DFT results

* diamond cubic Si (Fd-3m), S on Si's site, charge +1, 1 unpaired electron, no free-carrier scattering, 1e20 defects/cm³: HSE06 (partly with r²SCAN force constants) + T-matrix and Boltzmann transport (remark: the same calculation in r2SCAN missed its lab check on dopants that give free carriers; leaves out scattering by the defect's spin or reorientation; from a small supercell, whose images affect the defect strongly) mean phonon-defect scattering rate from the force-constant change alone (1 THz) 1.3 ns⁻¹, mean phonon-defect scattering rate from the force-constant change alone (1.5 THz) 10 ns⁻¹, mean phonon-defect scattering rate from the force-constant change alone (2 THz) 77 ns⁻¹, mean phonon-defect scattering rate from the force-constant change alone (3 THz) 200 ns⁻¹, mean phonon-defect scattering rate from the force-constant change alone (4 THz) 100 ns⁻¹, mean phonon-defect scattering rate from the force-constant change alone (6 THz) 100 ns⁻¹
* zinc-blende SiC, Ti_C defect, charge state +2, off-site Ti (interstitial–vacancy-like), free-carrier scattering neglected, defect concentration 1×10²⁰ cm⁻³: r²SCAN + T-matrix and Boltzmann transport (remark: this method missed its lab check on dopants that give free carriers; the defect's scattering is probably a little low) mean phonon-defect scattering rate from the force-constant change alone (2 THz) 0.42 ns⁻¹, mean phonon-defect scattering rate from the force-constant change alone (3 THz) 2.6 ns⁻¹, mean phonon-defect scattering rate from the force-constant change alone (4 THz) 11 ns⁻¹, mean phonon-defect scattering rate from the force-constant change alone (6 THz) 180 ns⁻¹, mean phonon-defect scattering rate from the force-constant change alone (8 THz) 230 ns⁻¹, mean phonon-defect scattering rate from the force-constant change alone (12 THz) 200 ns⁻¹
* wurtzite AlN, Fe_i defect, +2 charge state, 1 × 10²⁰ defects per cm³, excluding phonon scattering by free carriers: PBEsol (partly with r²SCAN force constants) + T-matrix and Boltzmann transport (remark: the same calculation in r2SCAN missed its lab check on dopants that give free carriers; the defect's scattering is probably a little low) mean phonon-defect scattering rate from the force-constant change alone (2 THz) 0.25 ns⁻¹, mean phonon-defect scattering rate from the force-constant change alone (3 THz) 1.2 ns⁻¹, mean phonon-defect scattering rate from the force-constant change alone (4 THz) 3.7 ns⁻¹, mean phonon-defect scattering rate from the force-constant change alone (6 THz) 48 ns⁻¹, mean phonon-defect scattering rate from the force-constant change alone (8 THz) 99 ns⁻¹, mean phonon-defect scattering rate from the force-constant change alone (12 THz) 110 ns⁻¹
* cubic C (Fd-3m), Cl_C defect, defect density 1e20 cm-3, -1 charge state, 2 unpaired spins, electron-phonon scattering not included: PBEsol (partly with r²SCAN force constants) + T-matrix and Boltzmann transport (remark: the same calculation in r2SCAN missed its lab check on dopants that give free carriers; leaves out scattering by the defect's spin or reorientation; from a small supercell, whose images affect the defect strongly; the force constants are rough) mean phonon-defect scattering rate from the force-constant change alone (4 THz) 0.66 ns⁻¹, mean phonon-defect scattering rate from the force-constant change alone (6 THz) 4.0 ns⁻¹, mean phonon-defect scattering rate from the force-constant change alone (8 THz) 19 ns⁻¹, mean phonon-defect scattering rate from the force-constant change alone (12 THz) 250 ns⁻¹, mean phonon-defect scattering rate from the force-constant change alone (16 THz) 170 ns⁻¹, mean phonon-defect scattering rate from the force-constant change alone (24 THz) 150 ns⁻¹
* zincite (ZnO), Li_i defect, +1 charge state, 1 × 10²⁰ defects per cm³, excluding phonon scattering by free carriers: r²SCAN + T-matrix and Boltzmann transport (remark: this method missed its lab check on dopants that give free carriers; the defect's scattering is probably a little low) mean phonon-defect scattering rate from the force-constant change alone (1.5 THz) 1.4 ns⁻¹, mean phonon-defect scattering rate from the force-constant change alone (2 THz) 5.5 ns⁻¹, mean phonon-defect scattering rate from the force-constant change alone (3 THz) 51 ns⁻¹, mean phonon-defect scattering rate from the force-constant change alone (4 THz) 63 ns⁻¹
* hexagonal GaN, Al_i defect, +3 charge state, 1 × 10²⁰ defects per cm³, excluding phonon scattering by free carriers: HSE06 (partly with r²SCAN force constants) + T-matrix and Boltzmann transport (remark: the same calculation in r2SCAN missed its lab check on dopants that give free carriers; the defect's scattering is probably a little low) mean phonon-defect scattering rate from the force-constant change alone (1 THz) 0.28 ns⁻¹, mean phonon-defect scattering rate from the force-constant change alone (1.5 THz) 1.7 ns⁻¹, mean phonon-defect scattering rate from the force-constant change alone (2 THz) 7.1 ns⁻¹, mean phonon-defect scattering rate from the force-constant change alone (3 THz) 89 ns⁻¹, mean phonon-defect scattering rate from the force-constant change alone (4 THz) 170 ns⁻¹, mean phonon-defect scattering rate from the force-constant change alone (6 THz) 150 ns⁻¹
* zinc-blende GeSi, Zn_i defect, ordered cell, neutral defect density 1e20 cm⁻³: PBEsol (partly with r²SCAN force constants) + T-matrix and Boltzmann transport (remark: the same calculation in r2SCAN missed its lab check; from a small supercell, whose images affect the defect strongly; the real, disordered material conducts heat much less well) mean phonon-defect scattering rate from the force-constant change alone (0.5 THz) 0.014 ns⁻¹, mean phonon-defect scattering rate from the force-constant change alone (1 THz) 0.22 ns⁻¹, mean phonon-defect scattering rate from the force-constant change alone (1.5 THz) 1.4 ns⁻¹, mean phonon-defect scattering rate from the force-constant change alone (2 THz) 17 ns⁻¹, mean phonon-defect scattering rate from the force-constant change alone (3 THz) 41 ns⁻¹, mean phonon-defect scattering rate from the force-constant change alone (4 THz) 28 ns⁻¹
* corundum-type Ga2O3, As_O defect, -1 charge state, 1 × 10²⁰ defects per cm³, excluding phonon scattering by free carriers: PBEsol (partly with r²SCAN force constants) + T-matrix and Boltzmann transport (remark: the same calculation in r2SCAN missed its lab check on dopants that give free carriers; the defect's scattering is probably a little low) mean phonon-defect scattering rate from the force-constant change alone (1.5 THz) 24 ns⁻¹, mean phonon-defect scattering rate from the force-constant change alone (2 THz) 180 ns⁻¹, mean phonon-defect scattering rate from the force-constant change alone (3 THz) 170 ns⁻¹, mean phonon-defect scattering rate from the force-constant change alone (4 THz) 130 ns⁻¹, mean phonon-defect scattering rate from the force-constant change alone (6 THz) 140 ns⁻¹, mean phonon-defect scattering rate from the force-constant change alone (8 THz) 170 ns⁻¹